* bare α-quartz SiO2(0001), closed by siloxane bridges, reaction AlMe3 → AlMe2* + Me* (dissociative adsorption), 1.44 nm² cell: HSE06-D3(BJ)//r2SCAN+rVV10 with a ωB97M-V cluster correction (remark: r2SCAN+rVV10 missed its lab check on barriers; another bond may react more easily; may be largely strain) reverse barrier 0.04 eV
* Ir atom inserted into amorphous Sc$_{2}$O$_{3}$, q = -1 e, Fermi level in mid-gap, arithmetic mean over the global-minimum sites of the cells: r2SCAN+rVV10 on r2SCAN geometries (remark: not checked against measurements; a learned potential made the glass) E$_{sol}$ (ref. bulk Ir) 3.82 eV, solution energy referenced to the isolated Ir atom -3.75 eV
* a Ga vacancy with added 3 H near the interface of Si3N4 on the polar faces of Al0.25Ga0.75N, 3.2 Å into the Al0.25Ga0.75N from interface 1, the metal face, (0001), of Al0.25Ga0.75N against Si3N4: DFT (r2SCAN) (remark: one site in one model; not checked against measurements) passivation reaction energy relative to H$_{2}$ molecules, with the Fermi level at Al$_{0.25}$Ga$_{0.75}$N midgap (negative if exothermic) -6.42 eV
* Si$_{2}$Cl$_{6}$ adsorbate on a bare m-HfO$_{2}$(001) slab, coverage 0.95 per nm², reacted: split into Si2Cl4 (on O) and 2 × Cl (on Hf), 2 Si-Cl bonds opened: ωB97M-V//r2SCAN+rVV10 (remark: not checked against measurements; the surface is metastable, as it has a lower form; other products may be lower) reaction energy for chemisorption from the gas, with reaction at the surface (negative = exothermic) -5.29 eV
* the gas-phase reaction Ru(cyclo[CHCHCHCHN])(EtCp) + Si(CH3)(OSiH3)3 → Ru(cyclo[CHCHCHCHN])(CH3) + Si(OSiH3)3(cyclo[C(CH2CH3)CHCHCHCH]), second reactant: a molecular model of a methyl; surface modeled: a low-k organosilicate: PW6B95-D3(BJ)//ωB97X-D3(BJ) (remark: not checked against measurements) ΔH of reaction at 298 K 373.6 kJ/mol
* W in Im-3m, #229, ordered alloy formed by replacing 1 out of every 16 W atoms with S, W$_{15}$S (P4mm), uncharged cell, stretched in the [100] direction with all other strains free to relax: RPBE (remark: the cell distorts with no load, and only one orientation of that was followed) true stress at 1% tensile strain 3.10 GPa, true stress at 2.5% tensile strain 7.35 GPa, true stress at 5% tensile strain 13.3 GPa, true stress at 7.5% tensile strain 17.8 GPa, true stress at 8.8% tensile strain 19.2 GPa, true stress at 10% tensile strain 20.1 GPa
* conversion of adsorbed CHCHCCHCCH and adsorbed oxygen into adsorbed CHCHCCHCC and adsorbed OH on Ir(100): harmonic transition-state theory on rev-vdW-DF2 (remark: this method missed its lab check on barriers) 200 °C forward rate constant per site at unit coverages, log10(k/s⁻¹) 1.8, 300 °C forward rate constant per site at unit coverages, log10(k/s⁻¹) 3.8, 400 °C forward rate constant per site at unit coverages, log10(k/s⁻¹) 5.2, log10(k$_{rev}$/s⁻¹) at 300 °C, per site at unit coverages 5.0
* bare Ta(110), ordered monolayer of the thiol C12H10S (R-SH → RS* + ½ H2, R = biphenyl-4-yl), 3.72 molecules per nm², 2 per cell: r2SCAN+rVV10 on rev-vdW-DF2 geometries (remark: not checked against measurements) surface work function prior to functionalisation 5.00 eV